Computed values

* amorphous In-Zn mixed oxide with a molar In-to-Zn ratio of 1:5, Zn atom (bonded to 4 O; 3.19 Å from the defect) at interstitial H (charge -1; as H on metal; nearest metals Zn at 1.7 Å, Zn at 1.7 Å, Zn at 1.9 Å, Zn at 3.1 Å and Zn at 3.2 Å): r²SCAN (remark: not checked against measurements; a learned potential made the glass; usually not the lowest form at this charge; without the cell's charged background, about 0.2 eV higher per unit of positive charge; with the core hole its sign may differ) Zn 1s BE shift (initial state only) vs. mean Zn BE of the defect-free film 0.19 eV, defect-induced initial-state shift in the Zn 1s binding energy of the same atom 0.22 eV